r2SCAN+rVV10 run on atomic O adsorbed on bare TiN(111), ending in Ti, adsorbate loading of 1.08 per nm² (remark: the slab's magnetism is unchecked; the slab's magnetism is probably much exaggerated) finished: shortest O_ads–Ti_surf bond distance = 1.96 Å